rVV10 predicts that InAlGa2TeSe3 (Cm, no. 8) (+1.6% (100) biaxial strain) has a lowest optical phonon at the zone centre (negative if imaginary) of 44.46 cm⁻¹.
PBEsol gives Mg2ZnCdHf2O8 (Imm2, no. 44) a lowest optical phonon at the zone centre (negative if imaginary) of 71.27 cm⁻¹, a mean electronic relative permittivity of 4.161 and a long-wavelength refractive index (mean over directions) of 2.040.
SevenNet-0 (machine-learned potential) predicts that AgCu2Sn4 (R-3m, no. 166) has a lowest optical phonon at the zone centre (negative if imaginary) of 40.83 cm⁻¹.
PET-OMat-S (machine-learned potential) predicts that Hf4C2SbTe (P-6m2, no. 187) has a lowest optical phonon at the zone centre (negative if imaginary) of 60.82 cm⁻¹.
r2SCAN predicts that HfCoNiSi3 (R3m, no. 160) (pressurized to 2 GPa) has a lowest optical phonon at the zone centre (negative if imaginary) of 116.0 cm⁻¹.
HISS predicts that ordered Mg0.25Cd0.75S (R3m, no. 160) has a lowest optical phonon at the zone centre (negative if imaginary) of 37.41 cm⁻¹.
PBEsol predicts that BaSi2 (P4332) (+1.2% biaxial strain in the (001) plane) has a lowest optical phonon at the zone centre (negative if imaginary) of 54.10 cm⁻¹.
r2SCAN predicts that ω-elemental iron has a lowest optical phonon at the zone centre (negative if imaginary) of -128.2 cm⁻¹.
HSE06 gives ordered ScAl0.5In0.5 (Fm-3m, no. 225) (cell parameters taken from Sc2ZnIn) a lowest optical phonon at the zone centre (negative if imaginary) of 175.1 cm⁻¹.
r2SCAN+D3(BJ) predicts that InGeS3 (P-31m, no. 162) has a lowest optical phonon at the zone centre (negative if imaginary) of 41.96 cm⁻¹, a mean lattice thermal conductivity at 300 K of 4.725 W/(m K), a lattice thermal conductivity across the c axis at 300 K of 4.815 W/(m K), a lattice thermal conductivity along the c axis at 300 K of 4.546 W/(m K) and a mean lattice thermal conductivity at 300 K with a single isotope of each element of 4.767 W/(m K).
optB88-vdW gives CsBi2F7 (Cmmm, no. 65) a lowest optical phonon at the zone centre (negative if imaginary) of -42.05 cm⁻¹.
r2SCAN predicts that Rb2LiIrBr6 (P-3m1, no. 164) (+1.2% (11-20) biaxial strain) has a lowest optical phonon at the zone centre (negative if imaginary) of 24.32 cm⁻¹, a mean electronic relative permittivity of 3.224 and a long-wavelength refractive index (mean over directions) of 1.796.